Calculated properties

Crystal, System, Theory, Remark, Bader charge of C (ground state) [e], "Bader charge of C (with the core hole, counting its charge) [e]", Adsorbate's gain of Bader electrons with the core hole (which overstates the charge transfer)
amorphous SiO2 with 4.1 OH per nm², "C atom (in a molecule with no bond to the surface; bonded to H, N and C; one of 2 alike) of intact adsorbed pyridine, coverage 0.69 per nm²", r²SCAN on r²SCAN+rVV10 geometries, "one small patch, and a learned potential made the glass; the surface is metastable, as it has a lower form", 0.42, -0.70, 0.08